Simulation summary

Compound; System; Method; Remark; Shift of the electron barrier (positive if the effective work function rises) [eV]
a Ta vacancy in a stack of amorphous SiO2 between TaN(001) electrodes with 4.0 more O per nm²; in the electrode's outer plane at interface 1, at a site bonded to 5 N + 1 O, 8.0×10¹³ per cm²; DFT-r2SCAN; "one site in one model; includes another atom's leaving its site; only its sign was checked against measurements"; -0.07